DFT results

Q: What does PET-OMat-S (machine-learned potential) give for orthorhombic Ba2O6TiZr [#38]?
A: The mean atomic volume is 14.5 Å^3/atom.

Q: What does DFT (PBE) give for tetragonal O6SnSr2Ti [#123]?
A: The E_f is -2.62 eV/atom.

Q: What does rev-vdW-DF2 give for trigonal ordered MoS0.5Te1.5 [#156] ((0001) in-plane biaxial strain of +2%) (remark: doubtful)?
A: The strain energy Es is 9.204 meV atom⁻¹.

Task: estimate the PET-OMat-S (machine-learned potential) result for tetragonal ordered Ga0.8Al0.2As [#82] ((001) in-plane biaxial strain of -0.8%).
Answer: strain energy Es 1.052 meV atom⁻¹ and mean biaxial stress (tension positive) -0.867 GPa

Q: What does hybrid DFT (HSE06) give for tetragonal Ba2CeO6Ti [#123]?
A: The calculated lowest direct bandgap is 4.012 eV.

Q: What does LAK give for LaScO3 [P3m1]?
A: The direction-averaged hole mass mh (harmonic mean) is 2.086 mₑ.

Task: estimate the PET-OMat-S (machine-learned potential) result for Hf2GeSi3 [C2].
Answer: modulus of rigidity (Hill average) 86.16 GPa, polycrystalline Young's modulus (Hill) 210.8 GPa, νH 0.223, polycrystalline longitudinal sound velocity 5.325 km/s, vt (polycrystal) 3.179 km/s and Debye temperature ΘD from the average sound velocity 410.0 K

Q: What does DFT (LDA) give for rhombohedral AlBN2 [#160] ((0001) in-plane biaxial strain of +2%)?
A: The conduction-band effective mass is 0.41 mₑ.